Crystal & Space group & System & Method & ³³S quadrupolar coupling constant C$_Q$ [MHz] & Integrated spin magnetization in the atom's Voronoi volume [electrons] \\
\hline
wurtzite AlN & P63mc & S on N's site next to S on N's site, charge -1, spin 1/2, about Cs symmetry, nucleus: S with 4 Al at 2.21 to 2.37 Å, part of the defect, 3.35 Å from the atom with the most spin & DD-PBE0 on HSE06 geometries & 3.08 & 0.000 \\